{"formula": "Co₅Te₈", "sg": "C2/m, no. 12", "xc": "PBEsol+DMFT", "largest paramagnetic-state d-shell local moment at long times [μB]": 0.440, "largest instantaneous d-shell magnetic moment [μB]": 1.411, "mass enhancement m*/m": 1.381}